scalar-relativistic Hartree-Fock predicts that a single gas-phase pair of neutral Cr and Hf atoms (lowest electronic state found, relative to the separated-atom limit) (remark: not checked against measurements) has an interatomic potential energy U(r) at r = 0.3 Å of 9574.8 eV, an interatomic potential energy U(r) at r = 0.35 Å of 6365.7 eV, an interatomic potential energy U(r) at r = 0.4 Å of 4317.6 eV, an interatomic potential energy U(r) at r = 0.45 Å of 2994.7 eV, an interatomic potential energy U(r) at r = 0.5 Å of 2132.7 eV and an interatomic potential energy U(r) at r = 0.6 Å of 1152.6 eV.

scalar-relativistic Hartree-Fock gives an isolated pair of neutral Co and Pd atoms (lowest electronic state found, relative to the separate atoms) (remark: not checked against measurements) an interatomic potential energy U(r) at r = 0.3 Å of 7948.3 eV, an interatomic potential energy U(r) at r = 0.35 Å of 5340.3 eV, an interatomic potential energy U(r) at r = 0.4 Å of 3705.6 eV, an interatomic potential energy U(r) at r = 0.45 Å of 2655.2 eV, an interatomic potential energy U(r) at r = 0.5 Å of 1954.2 eV and an interatomic potential energy U(r) at r = 0.6 Å of 1031.0 eV.

scalar-relativistic MP2 predicts that a single gas-phase pair of neutral I and Lu atoms (lowest electronic state found, relative to the separated-atom limit) (remark: not checked against measurements) has an interatomic potential energy U(r) at r = 1.2 Å of 129.5 eV, an interatomic potential energy U(r) at r = 1.3 Å of 87.22 eV, an interatomic potential energy U(r) at r = 1.4 Å of 59.57 eV, an interatomic potential energy U(r) at r = 1.5 Å of 40.84 eV, an interatomic potential energy U(r) at r = 1.6 Å of 27.20 eV and an interatomic potential energy U(r) at r = 1.8 Å of 10.55 eV.

scalar-relativistic CCSD(T) predicts that an isolated pair of neutral Cr and Zn atoms (lowest electronic state found, relative to the separate atoms) (remark: not checked against measurements) has an interatomic potential energy U(r) at r = 0.25 Å of 7780.2 eV, an interatomic potential energy U(r) at r = 0.3 Å of 5034.2 eV, an interatomic potential energy U(r) at r = 0.35 Å of 3443.0 eV, an interatomic potential energy U(r) at r = 0.4 Å of 2443.6 eV, an interatomic potential energy U(r) at r = 0.45 Å of 1689.5 eV and an interatomic potential energy U(r) at r = 0.5 Å of 1186.4 eV.

scalar-relativistic ωB97M-V gives a single gas-phase pair of neutral V and Tl atoms (lowest electronic state found, relative to the separated-atom limit) (remark: not checked against measurements; lacks spin-orbit coupling, which matters here) an interatomic potential energy U(r) at r = 1.6 Å of 16.79 eV, an interatomic potential energy U(r) at r = 1.8 Å of 7.246 eV, an interatomic potential energy U(r) at r = 2 Å of 2.655 eV, an interatomic potential energy U(r) at r = 2.2 Å of 0.564 eV and an interatomic potential energy U(r) at r = 2.4 Å of -0.577 eV.

scalar-relativistic Hartree-Fock gives a single gas-phase pair of neutral H and Li atoms (lowest electronic state found, relative to the separated-atom limit) (remark: not checked against measurements) an interatomic potential energy U(r) at r = 0.25 Å of 65.58 eV, an interatomic potential energy U(r) at r = 0.3 Å of 48.27 eV, an interatomic potential energy U(r) at r = 0.35 Å of 37.23 eV, an interatomic potential energy U(r) at r = 0.4 Å of 29.61 eV, an interatomic potential energy U(r) at r = 0.45 Å of 24.06 eV and an interatomic potential energy U(r) at r = 0.5 Å of 19.72 eV.

scalar-relativistic CCSD(T) gives an isolated pair of neutral B and Y atoms (lowest electronic state found, relative to the separate atoms) (remark: not checked against measurements) an interatomic potential energy U(r) at r = 0.125 Å of 9166.9 eV, an interatomic potential energy U(r) at r = 0.15 Å of 6615.7 eV, an interatomic potential energy U(r) at r = 0.2 Å of 3839.1 eV, an interatomic potential energy U(r) at r = 0.25 Å of 2487.9 eV, an interatomic potential energy U(r) at r = 0.3 Å of 1706.1 eV and an interatomic potential energy U(r) at r = 0.35 Å of 1185.4 eV.

scalar-relativistic ωB97M-V gives an isolated pair of neutral Kr and Zr atoms (lowest electronic state found, relative to the separate atoms) (remark: not checked against measurements) an interatomic potential energy U(r) at r = 2.2 Å of 2.279 eV, an interatomic potential energy U(r) at r = 2.4 Å of 1.077 eV, an interatomic potential energy U(r) at r = 2.6 Å of 0.535 eV, an interatomic potential energy U(r) at r = 2.8 Å of 0.304 eV and an interatomic potential energy U(r) at r = 3 Å of 0.198 eV.

scalar-relativistic ωB97M-V predicts that an isolated pair of neutral Ga and Se atoms (lowest electronic state found, relative to the separate atoms) (remark: not checked against measurements) has an interatomic potential energy U(r) at r = 2 Å of -2.727 eV.

scalar-relativistic CCSD(T) gives a single gas-phase pair of neutral He and S atoms (lowest electronic state found, relative to the separated-atom limit) (remark: not checked against measurements) an interatomic potential energy U(r) at r = 0.6 Å of 63.74 eV, an interatomic potential energy U(r) at r = 0.7 Å of 35.68 eV, an interatomic potential energy U(r) at r = 0.8 Å of 20.22 eV, an interatomic potential energy U(r) at r = 0.9 Å of 11.70 eV, an interatomic potential energy U(r) at r = 1 Å of 7.039 eV and an interatomic potential energy U(r) at r = 1.1 Å of 4.507 eV.

scalar-relativistic MP2 predicts that a single gas-phase pair of neutral Co and Kr atoms (lowest electronic state found, relative to the separated-atom limit) (remark: not checked against measurements) has an interatomic potential energy U(r) at r = 2 Å of 1.322 eV, an interatomic potential energy U(r) at r = 2.4 Å of 0.249 eV, an interatomic potential energy U(r) at r = 2.6 Å of 0.123 eV and an interatomic potential energy U(r) at r = 2.8 Å of 0.063 eV.

scalar-relativistic ωB97M-V predicts that a single gas-phase pair of neutral S and In atoms (lowest electronic state found, relative to the separated-atom limit) (remark: not checked against measurements) has an interatomic potential energy U(r) at r = 0.25 Å of 8330.6 eV, an interatomic potential energy U(r) at r = 0.3 Å of 5558.7 eV, an interatomic potential energy U(r) at r = 0.35 Å of 3836.3 eV, an interatomic potential energy U(r) at r = 0.4 Å of 2687.9 eV, an interatomic potential energy U(r) at r = 0.5 Å of 1435.9 eV and an interatomic potential energy U(r) at r = 0.6 Å of 843.2 eV.

scalar-relativistic r2SCAN predicts that a single gas-phase pair of neutral Zr and Pd atoms (lowest electronic state found, relative to the separated-atom limit) (remark: not checked against measurements) has an interatomic potential energy U(r) at r = 0.3 Å of 10879.4 eV, an interatomic potential energy U(r) at r = 0.35 Å of 7438.4 eV, an interatomic potential energy U(r) at r = 0.4 Å of 5221.7 eV, an interatomic potential energy U(r) at r = 0.45 Å of 3672.4 eV, an interatomic potential energy U(r) at r = 0.5 Å of 2665.3 eV and an interatomic potential energy U(r) at r = 0.6 Å of 1515.0 eV.

scalar-relativistic LDA gives a single gas-phase pair of neutral H and Re atoms (lowest electronic state found, relative to the separated-atom limit) (remark: not checked against measurements) an interatomic potential energy U(r) at r = 0.3 Å of 503.9 eV, an interatomic potential energy U(r) at r = 0.35 Å of 346.3 eV and an interatomic potential energy U(r) at r = 0.4 Å of 245.8 eV.

scalar-relativistic Hartree-Fock predicts that an isolated pair of neutral Lu and Ir atoms (lowest electronic state found, relative to the separate atoms) (remark: not checked against measurements) has an interatomic potential energy U(r) at r = 1 Å of 269.4 eV.

scalar-relativistic CCSD(T) predicts that a single gas-phase pair of neutral Mn and Hg atoms (lowest electronic state found, relative to the separated-atom limit) (remark: not checked against measurements) has an interatomic potential energy U(r) at r = 0.3 Å of 10978.7 eV, an interatomic potential energy U(r) at r = 0.35 Å of 7274.4 eV, an interatomic potential energy U(r) at r = 0.8 Å of 447.1 eV, an interatomic potential energy U(r) at r = 0.9 Å of 273.8 eV, an interatomic potential energy U(r) at r = 1 Å of 174.2 eV and an interatomic potential energy U(r) at r = 1.1 Å of 114.5 eV.

scalar-relativistic LDA gives a single gas-phase pair of neutral V and Cs atoms (lowest electronic state found, relative to the separated-atom limit) (remark: not checked against measurements) an interatomic potential energy U(r) at r = 1.3 Å of 50.37 eV, an interatomic potential energy U(r) at r = 1.4 Å of 33.34 eV, an interatomic potential energy U(r) at r = 1.5 Å of 21.98 eV, an interatomic potential energy U(r) at r = 1.6 Å of 14.31 eV, an interatomic potential energy U(r) at r = 1.8 Å of 5.596 eV and an interatomic potential energy U(r) at r = 2 Å of 1.748 eV.

scalar-relativistic MP2 gives a single gas-phase pair of neutral N and Fe atoms (lowest electronic state found, relative to the separated-atom limit) (remark: not checked against measurements) an interatomic potential energy U(r) at r = 0.9 Å of 26.79 eV.

scalar-relativistic PBE0 gives a single gas-phase pair of neutral Cl and Ar atoms (lowest electronic state found, relative to the separated-atom limit) (remark: not checked against measurements) an interatomic potential energy U(r) at r = 2.8 Å of 0.045 eV and an interatomic potential energy U(r) at r = 3 Å of 0.007 eV.

scalar-relativistic Hartree-Fock predicts that a single gas-phase pair of neutral Be and Pt atoms (lowest electronic state found, relative to the separated-atom limit) (remark: not checked against measurements) has an interatomic potential energy U(r) at r = 0.15 Å of 9050.7 eV, an interatomic potential energy U(r) at r = 0.2 Å of 4993.9 eV, an interatomic potential energy U(r) at r = 0.25 Å of 3058.9 eV, an interatomic potential energy U(r) at r = 0.3 Å of 2011.0 eV, an interatomic potential energy U(r) at r = 0.35 Å of 1372.7 eV and an interatomic potential energy U(r) at r = 0.4 Å of 959.0 eV.

scalar-relativistic CCSD(T) gives a single gas-phase pair of neutral S and Tc atoms (lowest electronic state found, relative to the separated-atom limit) (remark: not checked against measurements) an interatomic potential energy U(r) at r = 0.3 Å of 4941.1 eV, an interatomic potential energy U(r) at r = 0.35 Å of 3446.3 eV, an interatomic potential energy U(r) at r = 0.4 Å of 2437.2 eV, an interatomic potential energy U(r) at r = 0.45 Å of 1734.7 eV, an interatomic potential energy U(r) at r = 0.5 Å of 1268.5 eV and an interatomic potential energy U(r) at r = 0.6 Å of 730.3 eV.

scalar-relativistic Hartree-Fock predicts that a single gas-phase pair of neutral Nb and Sb atoms (lowest electronic state found, relative to the separated-atom limit) (remark: not checked against measurements) has an interatomic potential energy U(r) at r = 0.35 Å of 8289.5 eV, an interatomic potential energy U(r) at r = 0.4 Å of 5686.0 eV, an interatomic potential energy U(r) at r = 0.45 Å of 4069.5 eV, an interatomic potential energy U(r) at r = 0.5 Å of 3020.2 eV, an interatomic potential energy U(r) at r = 0.6 Å of 1749.1 eV and an interatomic potential energy U(r) at r = 0.7 Å of 1026.8 eV.

scalar-relativistic r2SCAN gives an isolated pair of neutral B and Pd atoms (lowest electronic state found, relative to the separate atoms) (remark: not checked against measurements) an interatomic potential energy U(r) at r = 1.5 Å of -3.092 eV.

scalar-relativistic r2SCAN predicts that a single gas-phase pair of neutral Nb and Os atoms (lowest electronic state found, relative to the separated-atom limit) (remark: not checked against measurements; lacks spin-orbit coupling, which matters here) has an interatomic potential energy U(r) at r = 1.1 Å of 132.2 eV, an interatomic potential energy U(r) at r = 1.2 Å of 77.59 eV, an interatomic potential energy U(r) at r = 1.3 Å of 43.92 eV, an interatomic potential energy U(r) at r = 1.4 Å of 23.19 eV, an interatomic potential energy U(r) at r = 1.5 Å of 10.55 eV and an interatomic potential energy U(r) at r = 1.6 Å of 3.026 eV.

scalar-relativistic ωB97M-V predicts that an isolated pair of neutral P and La atoms (lowest electronic state found, relative to the separate atoms) (remark: not checked against measurements) has an interatomic potential energy U(r) at r = 0.25 Å of 8791.1 eV, an interatomic potential energy U(r) at r = 0.3 Å of 5827.7 eV, an interatomic potential energy U(r) at r = 0.35 Å of 3929.8 eV, an interatomic potential energy U(r) at r = 0.4 Å of 2744.0 eV, an interatomic potential energy U(r) at r = 0.45 Å of 1987.9 eV and an interatomic potential energy U(r) at r = 0.5 Å of 1485.1 eV.

scalar-relativistic PBE0 gives a single gas-phase pair of neutral Cl and Ta atoms (lowest electronic state found, relative to the separated-atom limit) (remark: not checked against measurements; lacks spin-orbit coupling, which matters here) an interatomic potential energy U(r) at r = 1.6 Å of 5.306 eV, an interatomic potential energy U(r) at r = 1.8 Å of -1.208 eV and an interatomic potential energy U(r) at r = 2 Å of -3.699 eV.

scalar-relativistic PBE0 gives an isolated pair of neutral Ge and Zr atoms (lowest electronic state found, relative to the separate atoms) (remark: not checked against measurements) an interatomic potential energy U(r) at r = 1.3 Å of 41.36 eV, an interatomic potential energy U(r) at r = 1.4 Å of 26.54 eV, an interatomic potential energy U(r) at r = 1.5 Å of 16.76 eV, an interatomic potential energy U(r) at r = 1.6 Å of 10.23 eV, an interatomic potential energy U(r) at r = 1.8 Å of 2.356 eV and an interatomic potential energy U(r) at r = 2 Å of -1.027 eV.

scalar-relativistic Hartree-Fock predicts that a single gas-phase pair of neutral Mo and I atoms (lowest electronic state found, relative to the separated-atom limit) (remark: not checked against measurements) has an interatomic potential energy U(r) at r = 1.4 Å of 60.63 eV, an interatomic potential energy U(r) at r = 1.5 Å of 41.38 eV, an interatomic potential energy U(r) at r = 1.6 Å of 27.96 eV, an interatomic potential energy U(r) at r = 1.8 Å of 12.17 eV, an interatomic potential energy U(r) at r = 2 Å of 4.453 eV and an interatomic potential energy U(r) at r = 2.2 Å of 0.718 eV.

scalar-relativistic LDA predicts that a single gas-phase pair of neutral Y and Tl atoms (lowest electronic state found, relative to the separated-atom limit) (remark: not checked against measurements; lacks spin-orbit coupling, which matters here) has an interatomic potential energy U(r) at r = 1.8 Å of 10.90 eV, an interatomic potential energy U(r) at r = 2 Å of 4.250 eV, an interatomic potential energy U(r) at r = 2.2 Å of 0.982 eV, an interatomic potential energy U(r) at r = 2.4 Å of -0.783 eV and an interatomic potential energy U(r) at r = 2.6 Å of -1.608 eV.

scalar-relativistic CCSD(T) gives a single gas-phase pair of neutral Cl and Re atoms (lowest electronic state found, relative to the separated-atom limit) (remark: not checked against measurements; lacks spin-orbit coupling, which matters here; less sure, as one determinant describes the pair poorly) an interatomic potential energy U(r) at r = 2 Å of -2.382 eV.

scalar-relativistic ωB97M-V gives an isolated pair of neutral Ta and W atoms (lowest electronic state found, relative to the separate atoms) (remark: not checked against measurements) an interatomic potential energy U(r) at r = 1 Å of 258.9 eV.